| Formula | Symmetry | Case | Method | Result |
|---|---|---|---|---|
| BaRh2Zn | R3m | neutral Rh-on-Zn antisite, 32-site supercell, all Δμ = 0 relative to the elemental phases | r2SCAN meta-GGA | ΔE_f 0.89 eV |
| Li2TlI2Cl | I-42m | - | MACE-MPA-0 (machine-learned potential) | highest Γ-point phonon frequency of the simulation cell 362.3 cm^-1 |